Calculated properties

Crystal  Space group  Functional  Remark  Resistivity–mean free path product for transport along a, constant-λ approximation [×10⁻¹⁶ Ω m²]  ρ₀λ product along c (constant mean free path approximation) [×10⁻¹⁶ Ω m²]  Product of bulk resistivity and electron mean free path, averaged over current directions, with constant mean free path [×10⁻¹⁶ Ω m²]
D022 TaNi3  I4/mmm  RPBE  not checked against measurements  12.9  16.1  13.9